We ran r²SCAN on the (110) surface plane of CuAl2 (copper dialuminide) (I4/mcm, no. 140) (C16 phase, 16.9 Å-thick slab relaxed in a 1×1 cell, split where adjacent planes are 1.35 Å apart, leaving 1 outer Al per cell on one surface and 2 on the other, surface with 2 outer Al per cell, Cu atom at a depth of 2.13 Å from the outermost atom) and found that its outward displacement from the bulk site is -0.05 Å, its lateral displacement from the bulk site is 0.00 Å, its Bader charge is -2.06 e and its shortest Cu-Cu distance is 2.403 Å.